Simulation summary

m-HfO2, magnesium–vacancy complex (Mg(Hf)–V(O)), at the O site with 3 Hf neighbors (average distance 2.08 Å), spin moment 1 μB in the +1 charge state and 0 μB in the 0 charge state
functional: DFT-HSE06
remark: one charge is never the lowest (negative U); such barriers missed their lab check, and real ones can be far lower
classical e⁻ capture barrier (CCD curve crossing, q_initial = +1): 2.05 eV

Ga1 N1, calcium–phosphorus complex (Ca(Ga)–P(N)), net spin moment: 1 μB for charge 0, 0 μB for charge -1
functional: DD-r2SCAN
remark: the pair isn't bound at some charges; such barriers missed their lab check, and real ones can be far lower
classical e⁻ capture barrier (CCD curve crossing, q_initial = 0): 1.34 eV
electron capture barrier from Marcus theory (initial charge state 0): 1.43 eV
Eb (Marcus), hole capture, q = -1: 0.28 eV

4H-SiC, scandium–vacancy complex (Sc(Si)–V(Si)), on two quasi-cubic Si lattice sites, total spin moment 2 μB in the -1 charge state and 3 μB in the -2 charge state, a metastable rather than ground state in the -2 charge state
functional: HISS
remark: the same atoms are lower as another defect; the spin is unsure; a lower electronic state was found; the pair isn't bound at some charges; the carrier changes its orbital on the way; one vibration describes it poorly; such barriers missed their lab check, and real ones can be far lower
classical e⁻ capture barrier (CCD curve crossing, q_initial = -1): 0.07 eV

beta-Ga2O3 [C2/m, No. 12], selenium incorporated on the oxygen sublattice, O site with 3 Ga ligands, mean bond length 1.91 Å, net spin moment 0 μB when the charge is +4 and 1 μB when it is +3, metastable geometry at charge +4
functional: DFT-HSE06
remark: it has rearranged away from the named sites; one charge is never the lowest (negative U); an unsure charge correction; the carrier changes its orbital on the way; from an extrapolated curve; such barriers missed their lab check, and real ones can be far lower
classical e⁻ capture barrier (CCD curve crossing, q_initial = +4): 0.07 eV